With r2SCAN meta-GGA, we obtain for Au1 Bi1 Mg3 (space group P2<sub>1</sub>/m) a density of states at the Fermi energy of 0.31 per eV per atom.
With r²SCAN+rVV10 shifted to the HSE06 gap, we obtain for K2SnAs2Se6 (space group P-3) a refractive index in the long-wavelength limit of 2.71, an electronic dielectric constant of 7.32, a real refractive index (589 nm) of 2.98, an optical birefringence (λ → ∞) of 0.475, an optical birefringence at 589 nm of 0.626 and a direct optical absorption onset E<sub>onset</sub> at 1 μm⁻¹ of 1.69 eV.